DFT results

GGA-PBE gives the (100) face of ordered MoAs0.5P0.5 (space group Pmn2_1, #31) (9.9 Å thick film) a density of states within about 0.2 eV of the Fermi energy of 0.657 states/eV per atom.

vdW-DF-cx predicts that gamma-TaNO (remark: doubtful) has a harmonic mean of the directional hole effective masses of 1.097 mₑ.